V₄Cr (101̄1) surface (R3̄m, no. 166), 6.9 Å thick
functional: r2SCAN+rVV10
density of states within about 0.2 eV of the Fermi level: 1.242 states/eV per atom

NbPtCu, (112̄0) thin film, around 9 angstroms thick, outermost copper swapped out for nickel
functional: LDA
density of states within about 0.2 eV of the Fermi level: 0.896 states/eV per atom

Cr₂Fe (001) surface (Fmmm, no. 69), 11.9 Å thick
functional: PBEsol
density of states within about 0.2 eV of the Fermi level: 1.094 states/eV per atom
spin polarisation near the Fermi level: 12.88 %
largest spin moment on one atom: 1.898 μB

CaRhSn₂ (001) surface (Cmcm, no. 63), 3.7 Å thick
functional: HSE06
density of states within about 0.2 eV of the Fermi level: 0.904 states/eV per atom

PtPd₃Bi₈ (0001) surface (R3̄, no. 148), 11.7 Å thick
functional: HISS
density of states within about 0.2 eV of the Fermi level: 0.346 states/eV per atom

ZrPo (101̄0) surface (P6₃/mmc, no. 194), 6.5 Å thick
functional: PBEsol
remark: doubtful
density of states within about 0.2 eV of the Fermi level: 0.518 states/eV per atom

LiYCu₂P₂ (101̄0) surface (P3̄m1, no. 164), 6.8 Å thick
functional: BEEF-vdW
density of states within about 0.2 eV of the Fermi level: 0.153 states/eV per atom

half-Heusler YbPdBi (110) surface, 11.7 Å thick
functional: r2SCAN+SOC
remark: doubtful
density of states within about 0.2 eV of the Fermi level: 5.434 states/eV per atom

Nb₄AuSiC₂ (112̄0) surface (P6̄m2, no. 187), 6.3 Å thick
functional: PBEsol
density of states within about 0.2 eV of the Fermi level: 0.565 states/eV per atom

Y2Sb (P4/nmm), (100) surface, 6.6 Å film
functional: r²SCAN
density of states within about 0.2 eV of the Fermi level: 1.087 states/eV per atom

V3W2Mo3 (Immm), (100) surface, 6.1 Å film
functional: PBEsol
density of states within about 0.2 eV of the Fermi level: 1.029 states/eV per atom

Rh₂In₅ (110) surface (C2/m, no. 12), 11.1 Å thick
functional: PBEsol
density of states within about 0.2 eV of the Fermi level: 0.486 states/eV per atom